## trigonal SrCa3Cu4 [P3m1]
SevenNet-l3i5 (machine-learned potential) results
formation energy: -0.12 eV per atom

## Ga3Al2N2P3 [I-4m2]
DFT-PBEsol results
bulk modulus: 113 GPa

## monoclinic TiCu7Al5 [C2], neutral Al vacancy (next to 5 Al, 8 Cu and 1 Ti), 26-site supercell
DFT-PBEsol results
density of states within about 0.4 eV of the Fermi level: 0.454 states/eV per atom

## SrSi2-type barium disilicide, substitutional Ta impurity at the Ba site, 25% Ta-doped
vdW-DF-cx results
calculated gap between filled and empty levels: 0.000 eV